First-principles data

Mg2Ga2Al3 (C2/m, No. 12), (100) face, 9.4 Å film by HSE06 hybrid DFT (remark: doubtful: it includes the strain energy of another functional's geometry) → surface energy σ 0.72 J m⁻²
Pt4Sn (Imma, No. 74), (001) face, 7.3 Å film by DFT (PBEsol) → surface energy σ 1.83 J m⁻²
Ag3In2Sn2 (C2/m, No. 12), (110) face, 9.0 Å film by OFR2 (remark: doubtful: it includes the strain energy of another functional's geometry) → surface energy σ 0.47 J m⁻²
PtNiAl3 (P3m1, No. 156), (11-20) face, 6.2 Å film by DFT (PBEsol) → surface energy σ 1.71 J m⁻²
Zr4N (Cmce, No. 64), (110) face, 5.6 Å film by PET-OMat-S (machine-learned potential) → surface energy σ 1.83 J m⁻²
Pd4AuCu (P4/mmm), (110) surface, 11.7 Å film by EAM (force field) → surface energy σ 1.51 J m⁻²
full-Heusler MnPd2Sn, (110) face, 6.7 Å film by r2SCAN meta-GGA → surface energy σ 1.10 J m⁻²
Sr2ZnPAs (Cmc21, No. 36), (100) face, 6.3 Å film by GAM (remark: doubtful: it includes the strain energy of another functional's geometry) → surface energy σ 0.73 J m⁻²